H interstitial near the amorphous HfO2/amorphous In2O3 interface, z = 3.0 Å into a-HfO2 (z = 0 at interface 2), nearest bonded atoms 1 O at q = +1 and 3 Hf at q = -1 by HISS (remark: one site in one model; shallow levels aren't counted) -> equilibrium charge state over the entire bandgap of amorphous In2O3 1 e